Calculated properties

With SG4, we obtain for CaCuSbTe3 in P21/m, #11 an E_form of -0.54 eV/atom.
With rVV10, we obtain for C3H6WN2O6 in P21/m, #11 an E_form of -0.63 eV/atom.
With r2SCAN, we obtain for Pb2SnTiO6 in P4mm, #99 an E_form of -2.10 eV/atom.
Calculations on CaCd2O3 in Cmmm, #65 with r2SCAN+rVV10 (remark: doubtful: it includes the strain energy of another functional's geometry) yield an E_form of -1.62 eV/atom.
With N12, we obtain for C2H8AtN in C2/m, #12 (remark: doubtful: it includes the strain energy of another functional's geometry) an E_form of -0.27 eV/atom.
With PBEsol, we obtain for MgPb3S4 in C2/m, #12 an E_form of -0.75 eV/atom.
Calculations on Zr2CoPtCu2Ga2 in P-4m2, #115 with MACE-MPA-0 (machine-learned potential) (remark: doubtful: it relaxed to a cell whose proportions differ from the given one's by over 8%) yield an E_form of -0.49 eV/atom.
With r2SCAN, we obtain for ZnIn8 in I4/mmm an E_form of 0.05 eV/atom.